Computed values

## clean Ge(111)-2×2 with adatoms, reaction SiH2Cl2(g) → SiH2Cl* + Cl* (dissociative adsorption; SiH2Cl goes to the Ge rest atom and Cl to the Ge adatom) at an adatom and the nearest rest atom (bare Ge and bare Ge), 1.66 nm² cell
RPBE//r²SCAN+rVV10 results
remark: not checked against measurements
reactant adsorption energy (negative if bound): 0.19 eV
reaction energy ΔE, separated reactants → product: -0.29 eV

## otherwise passivated Si(001)-(2×1):Cl surface, reaction SiCl4(g) → SiCl3* + Cl* (dissociative adsorption) at the two atoms of one dimer (bare Si and bare Si), 2.36 nm² surface cell
r²SCAN+rVV10 results
remark: not checked against measurements
E_ads before reaction (negative = bound): -0.49 eV
product energy relative to the isolated reactants: -2.11 eV